| Crystal | Symmetry | Method | Remark | Formation energy per atom [eV atom⁻¹] |
|---|---|---|---|---|
| Co1 Si1 V1 | No. 186 | HSE06 hybrid DFT | doubtful: it includes the strain energy of another functional's geometry | -0.4 |
| Zr4SeS7 | R3m | r2SCAN meta-GGA | - | -1.8 |
| Be1 Se2 Zn1 | No. 31 | PET-MAD-S 1.6 (machine-learned potential) | - | -0.9 |
| MgSc2Zn | P4mm | r²SCAN-L | doubtful: it includes the strain energy of another functional's geometry | -0.1 |
| Ba2 O6 Os1 Rh1 | No. 148 | HSE06 hybrid DFT | doubtful: it includes the strain energy of another functional's geometry | -1.8 |
| InPS3 | Immm | DFT-LDA | doubtful: it includes the strain energy of another functional's geometry | -0.3 |
| Ag2 Cu1 Zn3 | No. 65 | PET-OMat-S (machine-learned potential) | - | -0.1 |
| hexagonal Laves phase HfFe2 | - | r²SCAN+rVV10 | doubtful: it includes the strain energy of another functional's geometry | -0.3 |